Computed values

Hf4O4TeS3 (Pmm2) | r²SCAN+rVV10 (remark: doubtful: it includes the strain energy of another functional's geometry) | ΔE relative to the I4mm ordered structure (57% unlike pairs) 36.53 meV/atom